compound	space group	case	theory	remark	result
alpha-quartz SiO2	P3221	interstitial H next to interstitial O, net spin 1 μB at charge 0 and 0 μB at charge -1, in a metastable form at charge 0	r2SCAN meta-GGA	one vibration describes it poorly; such values missed their lab check	S (q = 0, from the q = -1 geometry) 27; 1D effective phonon energy ħΩ, charge 0, 0/-1 CCD 37 meV; S (q = -1, from the q = 0 geometry) 48; 1D effective phonon energy ħΩ, charge -1, 0/-1 CCD 40 meV; spectral width of the emission at T = 0 K (e⁻ capture, initial q = 0) 0.51 eV
monoclinic HfO2	P21/c	Ca on Hf's site, net spin 0 μB at charge 0 and 1 μB at charge -1, in a metastable form at charge -1	HSE06 hybrid DFT	one charge is never the lowest (negative U); one vibration describes it poorly; from an extrapolated curve; such values missed their lab check	S (q = 0, from the q = -1 geometry) 36
diamond cubic Si	Fd-3m	Ta on Si's site, net spin 0 μB at charge +1 and 1 μB at charge 0	DD-r2SCAN	one vibration describes it poorly; such values missed their lab check	S (q = +1, from the q = 0 geometry) 6.8; 1D effective phonon energy ħΩ, charge +1, +1/0 CCD 12 meV; S (q = 0, from the q = +1 geometry) 46; 1D effective phonon energy ħΩ, charge 0, +1/0 CCD 12 meV; spectral width of the emission at T = 0 K (e⁻ capture, initial q = +1) 0.03 eV
β-trisilicon tetranitride	-	point defect V_{Si}, net spin 0 μB at charge -2 and 1 μB at charge -3	DD-r2SCAN	a lower electronic state was found; one vibration describes it poorly; such values missed their lab check	S (q = -2, from the q = -3 geometry) 25; 1D effective phonon energy ħΩ, charge -2, -2/-3 CCD 92 meV; S (q = -3, from the q = -2 geometry) 91; 1D effective phonon energy ħΩ, charge -3, -2/-3 CCD 36 meV
bixbyite indium sesquioxide	-	point defect O_{i}, net spin 0 μB at charge +2 and 1 μB at charge +1, in a metastable form at charge +2	HISS	a lower electronic state was found; one vibration describes it poorly; such values missed their lab check	S (q = +2, from the q = +1 geometry) 41; 1D effective phonon energy ħΩ, charge +2, +2/+1 CCD 63 meV; 1D effective phonon energy ħΩ, charge +1, +2/+1 CCD 37 meV
monoclinic gallia	-	point defect V_{O}, on the O site with 3 Ga neighbours at a mean 1.91 Å, net spin 0 μB at charge +2 and 1 μB at charge +1, in a metastable form at charge +2	r2SCAN meta-GGA	one charge is never the lowest (negative U); one vibration describes it poorly; such values missed their lab check	S (q = +2, from the q = +1 geometry) 87; 1D effective phonon energy ħΩ, charge +2, +2/+1 CCD 17 meV; 1D effective phonon energy ħΩ, charge +1, +2/+1 CCD 22 meV
gallium(III) nitride	-	H_{i}–V_{N} pair, net spin 0 μB at charge +2 and 1 μB at charge +1	DD-r2SCAN	one charge is never the lowest (negative U); one vibration describes it poorly; from an extrapolated curve; such values missed their lab check	S (q = +1, from the q = +2 geometry) 25
indium gallium zinc oxide	P2/m	point defect P_{O}, with its cations ordered, on the O site with 2 Ga + 2 Zn neighbours at a mean 2.03 Å, net spin 0 μB at charge +1 and 1 μB at charge 0, in a metastable form at charge +1	r2SCAN meta-GGA	one charge is never the lowest (negative U); one vibration describes it poorly; from an extrapolated curve; such values missed their lab check	S (q = 0, from the q = +1 geometry) 110
corundum (aluminium oxide)	-	point defect S_{O}, net spin 0 μB at charge +2 and 1 μB at charge +1	DD-r2SCAN	one charge is never the lowest (negative U); a lower electronic state was found; one vibration describes it poorly; such values missed their lab check	S (q = +2, from the q = +1 geometry) 33; 1D effective phonon energy ħΩ, charge +2, +2/+1 CCD 79 meV; S (q = +1, from the q = +2 geometry) 87; 1D effective phonon energy ħΩ, charge +1, +2/+1 CCD 39 meV; spectral width of the emission at T = 0 K (e⁻ capture, initial q = +2) 0.98 eV
monoclinic zirconium oxide	-	point defect Rh_{Zr}, net spin 1 μB at charge -4 and 0 μB at charge -5, in a metastable form at charge -5	r2SCAN meta-GGA	one charge is never the lowest (negative U); it has rearranged away from the named sites; one vibration describes it poorly; one charge would lose its carrier to a band; from an extrapolated curve; such values missed their lab check	S (q = -5, from the q = -4 geometry) 65
zinc-blende InP	F-43m	Li on In's site, net spin 0 μB at charge 0 and 1 μB at charge -1	DD-r2SCAN	one vibration describes it poorly; one charge would lose its carrier to a band; from an extrapolated curve; such values missed their lab check	S (q = 0, from the q = -1 geometry) 34; S (q = -1, from the q = 0 geometry) 95
wurtzite AlN	P63mc	N on Al's site, net spin 0 μB at charge 0 and 1 μB at charge -1, in a metastable form at charge -1	HISS	a lower electronic state was found; one vibration describes it poorly; such values missed their lab check	S (q = 0, from the q = -1 geometry) 21; 1D effective phonon energy ħΩ, charge 0, 0/-1 CCD 74 meV; S (q = -1, from the q = 0 geometry) 65; 1D effective phonon energy ħΩ, charge -1, 0/-1 CCD 43 meV; emission FWHM at 0 K for hole capture in charge state -1 0.42 eV
zincblende SiGe	-	point defect Nb_{Si}, an ordered alloy, net spin 0 μB at charge +1 and 1 μB at charge 0	HSE06 hybrid DFT	one vibration describes it poorly; such values missed their lab check	S (q = +1, from the q = 0 geometry) 18; 1D effective phonon energy ħΩ, charge +1, +1/0 CCD 14 meV; S (q = 0, from the q = +1 geometry) 31; 1D effective phonon energy ħΩ, charge 0, +1/0 CCD 13 meV
hafnium zirconate	Pc	point defect V_{Zr}, net spin 0 μB at charge -2 and 1 μB at charge -3, in a metastable form at charge -3	DD-r2SCAN	a lower electronic state was found; one charge is never the lowest (negative U); one vibration describes it poorly; from an extrapolated curve; such values missed their lab check	S (q = -3, from the q = -2 geometry) 96
4H-SiC	P63mc	interstitial B, net spin 0 μB at charge +3 and 1 μB at charge +2, in a metastable form at charge +2	r2SCAN meta-GGA	one vibration describes it poorly; such values missed their lab check	S (q = +3, from the q = +2 geometry) 15; 1D effective phonon energy ħΩ, charge +3, +3/+2 CCD 56 meV; 1D effective phonon energy ħΩ, charge +2, +3/+2 CCD 52 meV